Calculated properties

- amorphous InGaZnO4 (cooled at 270 K/ps), In atom (neighbours O at 2.04, 2.11, 2.15, 2.16 and 2.21 Å; nearest metal In at 3.13 Å; 2.56 Å from the defect) at an O vacancy (charge +1; the missing O was bonded to 2 In and 1 Ga; nearest metals Ga at 2.0 Å, In at 2.3 Å, In at 2.6 Å, Zn at 2.8 Å and In at 3.1 Å): HSE06 on r2SCAN geometries (remark: a learned potential made the glass; this form is never the stable one in HSE06) integrated s spin density within the atom's PAW sphere 0.005 electrons, p-electron spin moment of the atom within its PAW sphere 0.003 electrons, n_d↑ − n_d↓ in the atom's PAW sphere 0.002 electrons